Computed values

With r2SCAN and r2SCAN+rVV10, we obtain for monoclinic NbOI3 (space group C2, No. 5) (remark: signs depend on the cell's orientation) a r22 of -24.1 pm/V, a r32 of -4.74 pm/V, a r12 of -3.95 pm/V, a r43 of -2.62 pm/V, a r61 of -2.04 pm/V and a r52 of -0.52 pm/V. With r2SCAN meta-GGA, we obtain for Ca2Nb2O7 (space group P21) (remark: signs depend on the cell's orientation) a r63 of -0.24 pm/V and a r52 of -0.09 pm/V. With r2SCAN meta-GGA, we obtain for BaSO3 (space group Pm) (remark: signs depend on the cell's orientation) a r51 of 0.30 pm/V, a r23 of 0.22 pm/V, a r42 of 0.14 pm/V and a r33 of 0.12 pm/V. Calculations on Se2F (space group P1) with r2SCAN and r2SCAN+rVV10 (remark: signs depend on the cell's orientation) yield a r42 of 1.82 pm/V, a r21 of 1.67 pm/V, a r52 of 1.61 pm/V, a r63 of 1.29 pm/V, a r41 of 0.97 pm/V and a r62 of 0.38 pm/V. Calculations on trigonal BiTeI (space group P3m1, No. 156) with r2SCAN and r2SCAN+rVV10 (remark: signs depend on the cell's orientation) yield a r51 of 8.83 pm/V, a r33 of -6.07 pm/V, a r22 of 5.94 pm/V and a r13 of 0.56 pm/V. With r2SCAN and r2SCAN+rVV10, we obtain for monoclinic Cd3Te2Se (space group Cc, No. 9) (remark: signs depend on the cell's orientation) a r51 of -2.88 pm/V, a r13 of -2.82 pm/V, a r31 of 0.03 pm/V and a r53 of 0.02 pm/V. With r2SCAN meta-GGA, we obtain for Mg2CdO3 (space group Cc) (remark: signs depend on the cell's orientation) a r51 of 0.85 pm/V, a r42 of 0.83 pm/V, a r31 of -0.09 pm/V and a r53 of -0.04 pm/V. Calculations on InGa3N4 (space group Cm) with r2SCAN meta-GGA (remark: signs depend on the cell's orientation) yield a r62 of -0.34 pm/V, a r11 of 0.33 pm/V, a r53 of 0.27 pm/V and a r31 of -0.06 pm/V. Calculations on triclinic InSe3 (space group P1, No. 1) with r2SCAN and r2SCAN+rVV10 (remark: signs depend on the cell's orientation) yield a r11 of 13.6 pm/V, a r22 of -6.19 pm/V, a r33 of -5.32 pm/V, a r62 of -4.08 pm/V, a r42 of -3.44 pm/V and a r43 of 3.42 pm/V. With r2SCAN meta-GGA, we obtain for cubic NiHfGe (space group F-43m, No. 216) (remark: signs depend on the cell's orientation) a r41 of 1.33 pm/V. Calculations on tetragonal CuSrPS4 (space group I-4, No. 82) with r2SCAN and r2SCAN+rVV10 (remark: signs depend on the cell's orientation) yield a r51 of 8.30 pm/V, a r13 of 6.43 pm/V, a r41 of 6.02 pm/V and a r63 of 2.37 pm/V. Calculations on monoclinic AlGaCu2Se2S2 (space group C2, No. 5) with r2SCAN meta-GGA (remark: signs depend on the cell's orientation) yield a r43 of 1.64 pm/V, a r32 of 1.57 pm/V, a r61 of -1.32 pm/V, a r12 of -1.26 pm/V, a r22 of 0.39 pm/V and a r41 of 0.31 pm/V.